First-principles data

cubic titania [Fm$\bar{3}$m] was studied in r²SCAN+SOC, where its conduction-band effective mass equals 0.82 mₑ. When TiO2 (anatase, I41/amd) is measured, the electron mass is 1 m_e (smallest effective mass, slightly oxygen-deficient). rutile SnO2 [P42/mnm] (+3.6% shear strain between [001] and [100]) was studied in MACE-MPA-0 (machine-learned potential), where its strain energy equals 4.360 meV per atom and its shear stress σ$_s$ equals 3.101 GPa. Within HSE06@PBE, GeSn$_2$N$_4$ [R3m] is found to have a calculated band gap of 1.36 eV. Within PBE, GaInN2 [R-3m] is found to have a conduction-band effective mass of 0.28 mₑ. Mo2Ru2CP3 [P3m1] was studied in r²SCAN, where its formation energy per atom equals -0.21 eV per atom. HgZnS2 [P3m1] was studied in Stillinger-Weber (force field), where its C$_{44}$ equals 22.89 GPa, its Hill-averaged Poisson ratio equals 0.354, its longitudinal wave speed c$_L$ in a polycrystal equals 4.497 km s⁻¹, its transverse elastic wave velocity in the polycrystal equals 2.138 km s⁻¹ and its Debye temperature (elastic) equals 254.4 K. Within GFN1-xTB (tight binding), Ge$_5$Si$_9$ [C2] (remark: doubtful) is found to have a conduction-band effective mass of 0.35 mₑ. C$_3$Si$_2$ [R3m] (+0.5% biaxial strain in the (0001) plane) was studied in r²SCAN, where its hole effective mass m$_h$* harmonically averaged over directions equals 0.599 mₑ. Within RPBE, Bi$_2$FeAlO$_6$ [R3] (+2.4% uniaxial strain along [1-100]) (remark: not the ground state) is found to have a net magnetization of 0.50 μ_B/atom. In4Al2P5As [Pmm2] was studied in r²SCAN, where its hole effective mass m$_h$* harmonically averaged over directions equals 0.227 mₑ. AgCu$_2$Sn [F$\bar{4}$3m] was studied in PET-OMat-S (machine-learned potential), where its C$_{11}$ equals 81.90 GPa, its C$_{12}$ equals 100.6 GPa and its C$_{44}$ equals 22.17 GPa. ScGa$_2$BP$_4$ [Pm] was studied in PBE, where its atomic volume equals 19.6 Å³/atom. Within LDA, Sn$_2$GeSiO$_8$ [Cmmm] (remark: doubtful: it includes the strain energy of another functional's geometry) is found to have a formation energy per atom of -2.13 eV per atom. zirconium oxide (ZrO$_2$) [P4$_2$/nmc] (+1.2% uniaxial strain along [001]) was studied in GW (G0W0 from PBE), where its calculated smallest direct gap equals 5.661 eV. As measured, ZrO2 (tetragonal, P42/nmc) has a smallest direct gap of 5.87 eV (film, nanostructure, 5 nm layers in Al2O3 nanolaminate, Al2O3 absorption subtracted, optical transmission and reflection). B20 CoSi [P213] (+3.6% biaxial strain in the (001) plane) was studied in MACE-MPA-0 (machine-learned potential), where its lowest zone-centre optic mode frequency (negative when imaginary) equals 132.4 cm⁻¹. hafnium dioxide (HfO$_2$) [Pa$\bar{3}$] was studied in PBE, where its lowest zone-centre optic mode frequency (negative when imaginary) equals -126.3 cm⁻¹.